## amorphous In-Ga oxide (In:Ga = 1:5), O atom (bonded to 3 Ga; 3.62 Å from the defect) at interstitial H (charge +1; as a hydroxyl; nearest metals Ga at 2.3 Å, Ga at 2.6 Å, Ga at 2.8 Å, Ga at 2.8 Å and Ga at 2.8 Å)
r2SCAN results
remark: not checked against measurements; a learned potential made the glass; without the cell's charged background, about 0.2 eV higher per unit of positive charge; with the core hole its sign may differ
O 1s binding energy shift in the initial-state approximation, relative to the O mean in the pristine film: 0.71 eV
initial-state contribution to the O 1s binding energy shift, referenced to the same atom with no defect present: 0.09 eV

## NH3* dissociating to NH2* + H* on Ru(0001) at 3.1 Me-amd/nm², 1.59 nm² cell, Me-amd: N,N'-dimethylacetamidinate
r²SCAN+rVV10//rev-vdW-DF2 results
remark: the same calculation in rev-vdW-DF2 missed its lab check on clean surfaces' barriers
intrinsic activation energy of the surface step, from the adsorbed reactant: 1.30 eV
ETS − E(separately adsorbed products): 1.79 eV
saddle-point energy with respect to the gaseous reactant: 0.59 eV

## wurtzite GaN [P63mc], Be on Ga's site next to Fe on Ga's site, in its lowest form at each charge
HSE06 results
remark: a charge isn't stable at this strain; not checked against measurements
formation energy at +2% (001) biaxial strain relative to the unstrained crystal, charge state +1, Fermi level at the valence band maximum: 357 meV
ΔE_form (+1% strain, uniaxial stress ∥ [100], q = +1, EF at VBM, most stable orientation): 49 meV

## amorphous indium zinc oxide with an atomic In:Zn ratio of 1:2, Zn atom (bonded to 5 O; to 4 O without the defect; 3.67 Å from the defect) at an O vacancy holding one H (charge -1; as H on metal; the missing O was bonded to 4 Zn; nearest metals Zn at 1.7 Å, Zn at 1.8 Å, Zn at 2.3 Å, Zn at 3.2 Å and Zn at 3.4 Å)
HSE06 on r²SCAN geometries results
remark: such values missed their lab check; a learned potential made the glass; it may ionize in a larger cell; metals trap two of the electrons, and in HSE06 such forms are almost never as stable as charge +1; includes a lasting rearrangement of the glass
C_Q (e²qQ/h) of ⁶⁷Zn: -21.4 MHz

## reaction ScCp2Cl* + H* → ScCpCl* + CpH* on Al/Sc-terminated Al3Sc(111) precovered with 10.3 H per nm², cell cross-section 2.03 nm^2
rev-vdW-DF2 results
remark: this method missed its lab check on clean surfaces' barriers; only an estimate, as no saddle converged; the clean surface's cell may differ in width; the clean surface's value is doubtful; it binds differently on the clean surface
ΔETS relative to the clean surface (gas-phase reference for both): 1.48 eV

## Al on Zn's site with added H near the interface of amorphous Al2O3 on ZnO(11-20), z = 2.3 Å into ZnO, with z = 0 at interface 1
r2SCAN results
remark: one site in one model; not checked against measurements
binding energy with respect to free atomic hydrogen (positive if favorable) for a Fermi level at the ZnO valence band edge: 3.41 eV
E_bind(H) (isolated-atom reference, exothermic positive, EF at midgap of ZnO): 2.79 eV
H binding energy relative to the gas-phase atom (positive when bound, electron chemical potential at the ZnO CBM): 2.17 eV

## amorphous In-Ga-Zn oxide (In:Ga:Zn = 4:1:1), Zn atom (bonded to 3 O; to 4 O without the defect; 1.71 Å from the defect) at an O vacancy with one H 4.2 Å away (charge -1; as H on metal; the missing O was bonded to 1 In and 2 Ga; the metals nearest to the vacant site are Zn at 1.7 Å, In at 1.8 Å, In at 2.3 Å, In at 2.4 Å and Ga at 3.5 Å)
LAK on r²SCAN geometries results
remark: such values missed their lab check; a learned potential made the glass; metals trap two of the electrons, and in HSE06 such forms are almost never as stable as charge +1
C_Q (e²qQ/h) of ⁶⁷Zn: -14.5 MHz

## a-InGaZnO (In:Ga:Zn = 5:1:6), O atom (bonded to 4 In; 3.52 Å from the defect) at interstitial H (charge -1; as H on metal; nearest metals Zn at 1.6 Å, In at 2.6 Å, Zn at 2.7 Å, Ga at 3.1 Å and Zn at 3.1 Å)
r2SCAN results
remark: such values missed their lab check; a learned potential made the glass; usually not the lowest form at this charge; includes a lasting rearrangement of the glass
electric quadrupole coupling constant C_Q of the O-17 nucleus: -3.07 MHz
quadrupolar asymmetry parameter ηQ: 0.39

## 4H-SiC, complex of a silicon-on-carbon antisite defect and a boron substitutional on carbon (Si_{C}–B_{C}), most favourable atomic arrangement for each defect charge
r2SCAN results
remark: not checked against measurements
relaxation volume ΔV_rel of the +1 charge state, Fermi energy at the valence band edge: 17.8 Å³
Ω_rel for q = +1 with EF at the conduction-band minimum: 18.2 Å³
sensitivity of the defect formation energy to biaxial tensile strain in the (001) plane, charge state +1, electron chemical potential at the VBM: -367 meV/%
dE_f/dε for uniaxial stress ∥ [100] (ε > 0 in tension, q = +1, EF = E_VBM, min. over orientations): -241 meV/%
maximum strain derivative of the defect formation energy over orientations, uniaxial tension along [100], charge state +1, Fermi level at the VBM: 39 meV/%

## rocksalt (RS) Al0.75Sc0.25N supercell with substitutional doping of 2.08 Si per 100 cations and 2.08 C per 100 anions, zero external stress, random alloy modelled by one Al35Sc12SiCN47 SQS
HSE06 on r²SCAN+rVV10 geometries results
remark: not checked against measurements
VBO vs. wurtzite phase, anion-site alignment: 0.64 eV
conduction band minimum relative to that of the wurtzite phase, anion-aligned: -0.66 eV

## Cl-covered Si(111) at 15.6 Cl atoms/nm², starting from the clean (2×2) reconstruction with adatoms and rest atoms, reaction HCl(g) → Cl(surface) + 1/2 H2(g), 1.53 nm^2 surface supercell
RPBE//r²SCAN+rVV10 results
remark: r2SCAN+rVV10 missed its lab check on metals; a rebuilt layer, which a real surface needn't reach
integral reaction energy at this coverage, averaged from zero coverage: -0.68 eV

## tetragonal (P42/nmc) Hf0.5Zr0.5O2 with Ti on 12.5% of the cation sites, clamped to the polar phase's (111) plane at +2% biaxial strain, in its own lowest orientation, one quasi-random Hf14Zr14Ti4O64 cell
LDA results
remark: the same calculation in r2SCAN+rVV10 missed its lab check; the tetragonal cell is distorted, and is tetragonal only on average
total energy relative to the ferroelectric orthorhombic (Pca2_1) film: 8.3 meV per formula unit

## monoclinic (P21/c) Hf0.5Zr0.5O2 with La on 9.38% of the cation sites and P on 9.38% of the cation sites, stress-free, one quasi-random Hf13Zr13La3P3O64 cell
r²SCAN+rVV10 results
CN_eff(La): 6.0
mean bond length of lanthanum atoms: 2.343 angstrom
CN_eff(Hf): 6.1
mean bond length of hafnium atoms: 2.112 angstrom
CN_eff(Zr): 6.2
mean bond length of zirconium atoms: 2.132 angstrom

## bare (111)-oriented rhodium surface, ordered monolayer of the alkyne C12H5F17 (R-C≡CH → RCC* + ½ H2, R = 1H,1H,2H,2H-perfluorodecyl), grafting density 3.22 molecules/nm², 2 per simulation cell
optB88-vdW on rev-vdW-DF2 geometries results
remark: this kind of calculation missed its lab check; such changes were mostly too negative; noisy by about 0.05 eV
work-function modification Δϕ due to the coating: 0.09 eV

## coherent epitaxial film of Al0.25Ga0.75N on the (0001) surface of GaN, Ga atom (bonded to 3 N at 1.95 to 2.00 Å; 1.9 Å from the defect's centre; 6.1 Å into the GaN from the interface at the Ga face (0001) of GaN) at an N vacancy (charge 0; spin moment 1 μB; 6.2 Å into the GaN from the interface at the N face (000-1) of GaN) in a stack
HSE06 results
remark: one small model of the interface; the alloy is an ordered stand-in
IAO atomic charge of gallium in the electronic ground state: 0.62 e

## the gas-phase ligand exchange RuOF4 + GeH4 → RuH(O)F3 + GeH3F
PW6B95-D3(BJ)//ωB97X-D3(BJ) results
remark: not checked against measurements; a species has a lower, rearranged form
298 K reaction enthalpy: -89.5 kJ mol⁻¹

## polar orthorhombic (Pca21) Hf0.5Zr0.5O2 with Al on 6.25% of the cation sites and F on 3.12% of the anion sites, stress-free, one quasi-random Hf15Zr15Al2O62F2 cell, uniform polarization reversal with the polar and spacer layers swapping roles
HSE06 on r²SCAN+rVV10 geometries results
remark: another path to the same state is lower
theoretical E_gap (at the transition state): 6.13 eV

## substrate-free ZrO2 film 6 cation layers thick, cut parallel to the (001) plane of the monoclinic P21/c crystal, 2×1 lateral cell (54 Å²), no adsorbates, 2 substitutional Y at Zr sites and 1 V_O, dopants in the subsurface cation layer
PBEsol on r²SCAN+rVV10 geometries results
remark: not checked against measurements; includes a lasting rearrangement of the host
ΔE_sol (host + bixbyite Y2O3 → doped host + monoclinic ZrO2): -0.084 eV per Y
doping-induced change in the vacuum level difference (dopant-side surface minus opposite surface): -0.51 eV

## gas-phase ligand-exchange reaction SiF(CH3)3 + Al(CH3)3 → Si(CH3)4 + Al(CH3)2F
ωB97X-D3(BJ) results
length of the reacting Si–F bond in the first reactant: 1.62 angstrom
MBO of the reacting Si–F bond in reactant 1: 1.07
atomic charge of Si in the first reactant from Hirshfeld population analysis: 0.45 e
second reactant's reacting Al–C bond length: 1.96 angstrom
Mayer bond order in reactant 2 of the Al–C bond involved in the reaction: 1.05
Hirshfeld (stockholder) charge of aluminum in the second reactant: 0.59 e

## an extra K atom in amorphous Ta50C25N25, relaxed from the largest voids, mean over sites
RPBE on r²SCAN geometries results
remark: not checked against measurements; a learned potential made the glass
E_sol vs. bulk K: 3.68 eV

## adsorbate-free hexagonal La2O3(0001), band of the symmetric C-H stretch of CH3 bonded to Si (3 modes per cell) at the reacting site after the step SiMe3(NMe2) → SiMe3* + NMe2*, supercell cross-section 1.2 nm²
rev-vdW-DF2 results
remark: such values missed their lab check in r2SCAN+rVV10; the product may have lower forms
intensity-weighted ⟨ν̃_harm⟩: 2903 1/cm

## β-Si3N4(0001) with 6.0 NH2 and 6.0 NH per nm², band of the antisymmetric deformation of CH3 bonded to C (mixed with the antisymmetric deformation of CH3 bonded to N; 3 modes per cell) at the reacting site before the step N-Hf(NH2)(NEtMe)2* + NH3 → N-Hf(NH2)2(NEtMe)* + HNEtMe (earlier: Hf(NEtMe)4 binds at N-H and loses NEtMe as HNEtMe, then NH3 replaces the grafted group's NEtMe with NH2, releasing HNEtMe), 1.5 nm² cell
PBEsol results
remark: not checked against measurements
per-cell infrared absorption intensity for light polarized normal to the surface: 8.3 km/mol

## baddeleyite-type HfO2, complex of interstitial copper and a strontium substitutional on hafnium (Cu_{i}–Sr_{Hf}), charge 0, spin 1/2, about C1 symmetry, nucleus: Cu with 4 O at 1.90 to 1.93 Å and 2 Hf at 2.55 Å, part of the defect and with the most spin
PBEsol on HSE06 geometries results
remark: transition-metal guests' couplings missed their lab check; much of the isotropic part may be the PAW potential's error; the orbital term is left out, and may be large
A_iso(⁶³Cu): -239 MHz

## bare (111)-oriented iridium surface, ordered monolayer of the phosphonic acid C2H7O3P (R-PO(OH)2 → RPO3H* + ½ H2, R = ethyl), grafting density 5.24 molecules/nm², 1 per simulation cell
BEEF-vdW on rev-vdW-DF2 geometries results
remark: not checked against measurements
substrate workfunction (WF) before SAM deposition: 5.72 eV